TmAgSn (P-62m) was studied in DFT-r2SCAN, where its minimum Ag–Sn interatomic distance equals 2.81 Å and its minimum Tm–Sn interatomic distance equals 3.10 Å.
Rb3U3Ge2O13 (P-62c) was studied in r2SCAN+U shifted to the HSE06 gap, where its refractive index n (λ → ∞) equals 1.86, its ion-clamped dielectric constant equals 3.47, its n at 589 nm equals 1.90, its Δn (long-wavelength limit) equals 0.054, its 589 nm birefringence equals 0.060 and its Abbe coefficient equals 33.
Within DFT-r2SCAN, SnTa4Se8 (P63/mmc) is found to have a volume per atom of 24 Å3/atom.
C10H7ClN4 (P-1) was studied in r2SCAN+rVV10, where its E_hull equals 342 meV atom⁻¹, its cohesive energy (E_coh) equals 5.11 eV/atom and its density equals 1.57 g/cm^3.
BaLaAu2 (P21/m) was studied in DFT-r2SCAN, where its Ba-site Vzz equals -8.74 ×10²¹ V/m², its Ba quadrupolar asymmetry parameter ηQ equals 0.90, its Ba quadrupolar coupling constant CQ (absolute value) equals 49.9 MHz, its highest NQR transition frequency for Ba equals 28.1 MHz, its La-site Vzz equals 5.90 ×10²¹ V/m² and its La quadrupolar asymmetry parameter ηQ equals 0.42.
LiCm2HO3 (Immm) was studied in r2SCAN shifted to the HSE06 gap, where its refractive index n (λ → ∞) equals 2.26, its ion-clamped dielectric constant equals 5.10, its n at 589 nm equals 2.32, its Δn (long-wavelength limit) equals 0.103, its 589 nm birefringence equals 0.115 and its Abbe coefficient equals 27.
Cs3Ca2US6 (C2/m) was studied in r2SCAN+rVV10, where its total magnetic moment per atom equals 0.1 μB/atom.
CeHg2Co3F12 (C2/m) was studied in r2SCAN+U, where its VB effective density of states at 300 K equals 4e+20 per cm³, its energy separation to the next valence band of the same spin equals 0.11 eV and its ΔE to VB top of opposite spin equals 0.17 eV.
LaYIn (I4mm) was studied in DFT-r2SCAN, where its In 5s PDOS per atom integrated over occupied states equals 1.2, its DOS-weighted average of E − EF over occupied In 5s states equals -5.54 eV, its In 5p PDOS per atom integrated over occupied states equals 2.2 and its DOS-weighted average of E − EF over occupied In 5p states equals -1.61 eV.
Within DFT-r2SCAN, Ba3Hg10In (Immm) is found to have a G of 9.8 GPa, a Young's modulus (Y) of 26.9 GPa, a Poisson ratio of 0.38, a density of 10.5 g/cm^3, a bulk modulus of 35.7 GPa and an elastic anisotropy (universal index) of 1.4.
TcAl4 (Cm) was studied in DFT-r2SCAN, where its minimum Tc–Al interatomic distance equals 2.47 Å and its nearest-neighbour spacing d(Al–Al) equals 2.58 Å.
SrLaRh (P3m1) was studied in r2SCAN+rVV10, where its calculated band gap equals 0.0 eV.